First-principles data

Crystal, Functional, Remark, n-SBH [eV], p-SBH [eV]
interface between Nb3In and AlN(0001), r2SCAN with HSE06 band edges, this method failed its lab check, 2.47, 3.14